Calculated properties

When a substrate-free HfO2 film with a thickness of 6 cation layers, cut parallel to the (011) plane of the polar Pca21 crystal (3 adsorbed H2O per face in a 37 Å² cell, negative face given 1 H⁺ taken from the positive face, polar direction c) is calculated with PBEsol on r2SCAN+rVV10 geometries (remark: not checked against measurements; some molecules are loosely bound and turn easily; sensitive to the arrangement of H), the vacuum level of the positively polarized surface relative to the negatively polarized surface is -0.26 eV. We ran HSE06 on r2SCAN+rVV10 geometries on a substrate-free Hf0.5Zr0.5O2 film with a thickness of 8 cation layers, cut parallel to the (101) plane of the polar Pca21 crystal (polar axis: c, ordering: alternate Hf/Zr planes, surface substitution: O → 2 F, count on each face: 1 per 37 Å² cell) (remark: not checked against measurements; it may have no barrier to the lower form; only metastable) and found that its vacuum level of the positively polarized surface relative to the negatively polarized surface is -1.99 eV and its shift in bulk-based ionization potential from the bare-slab value (averaged over both surfaces) is 1.87 eV. We ran HSE06 on r2SCAN+rVV10 geometries on a free-standing (001) film of 6 cation layers cut from polar orthorhombic (Pca21) ZrO2 (polar axis c, with 2 NH3 taken up on each face per 27 Å² cell, faces named by its polarization as cut) (remark: not checked against measurements; the film left that phase as it relaxed, and what it became depends on the search; sensitive to the arrangement of H) and found that its vacuum level of the positively polarized surface relative to the negatively polarized surface is -1.26 eV. We ran LDA on r2SCAN+rVV10 geometries on an unsupported w-GaN(0001) film (P6_3mc, 6 cation layers) ((2×2) surface cell of 35 Å², Cl⁻ added to the positive face and H⁺ to the negative face, 3 of each) (remark: not checked against measurements; sensitive to the arrangement of H) and found that its vacuum level of the positively polarized surface relative to the negatively polarized surface is 3.57 eV.